DFT results

Q: What does HSE06 on r2SCAN geometries give for an O atom (bonded to 1 In, 1 Ga and 2 Zn; 3.73 Å from the defect) at an O vacancy holding two H (charge 0; as two H on metals; the missing O was bonded to 1 In and 3 Zn; nearest metals Zn at 1.8 Å, In at 2.1 Å, Zn at 2.1 Å, Zn at 2.6 Å and Zn at 3.5 Å) in amorphous In-Ga-Zn oxide (In:Ga:Zn = 1:1:2) (remark: such values missed their lab check; a learned potential made the glass)?
A: The ¹⁷O quadrupolar coupling constant C_Q is 3.51 MHz.